Ba3SrFe2Se9 [P3m1], pressurized to 6 GPa / SOGGA (remark: not the ground state) / D(E) averaged from about 0.4 eV below to about 0.4 eV above EF 0.810 states/eV per atom / spin polarisation near the Fermi level -6.51 % / highest spin moment of any atom 2.431 μB
wurtzite AlAs [P63mc], -2% uniaxial strain along [0001] / DFT (PBEsol) / frequency of the lowest Γ-point optical mode (negative values denote imaginary frequencies) 63.65 cm^-1 / average electronic part of the relative permittivity 9.488 / static refractive index n(0) averaged over directions 3.080; vs measured: unstrained AlAs (phase not stated): electronic permittivity = 8.16 (printed as refractive index squared); unstrained AlAs (zincblende, F-43m): refractive index = 3.178 (300 K)
Sn3Ge2 [Imm2], uniaxially strained by -1.5% along [001] / GFN1-xTB (tight binding) / energy relative to the unstrained structure 0.821 meV/atom / uniaxial tensile stress (negative in compression) -0.564 GPa
Ni2MoGe2Si4 [C222] / DFT (PBEsol) / volume 13.6 Å3/atom
Bi3SbS3 [P21/m], +2% biaxial strain in the (100) plane / r2SCAN meta-GGA / a 8.717 Å / length of lattice vector b 4.243 Å / c 12.24 Å / density 6.208 g cm⁻³ / ⟨dNN⟩ 2.709 Å / shortest Sb–neighbor distance in the first coordination shell 2.972 Å
SnS [P21/m] / DFT (PBEsol) / calculated energy gap 0.00 eV; vs measured: SnS (Pnma): band gap = 1.06 eV (single crystal, 300 K, indirect, XPS and IPES)
CaZrSeO6 [P312] / PET-OMat-S (machine-learned potential) / volume 13.3 Å3/atom
Na2ZnSiSe4 [I-4], pressurized to 2 GPa / DFT (PBEsol) / direction-averaged hole mass mh (harmonic mean) 0.458 mₑ / elastic constant C11 77.70 GPa / elastic constant C12 33.62 GPa / elastic constant C13 33.14 GPa / elastic constant C33 30.91 GPa